Computed values

Task: estimate the VASP (PBE, full mesh) result for Te in 7 µm thick Si doped to 3 × 10¹⁵ cm⁻³.
Answer: first level above the valence edge 0.518 eV, last level's depth under the conduction edge 0.352 eV and log10 of the dark current -17.0 A/cm²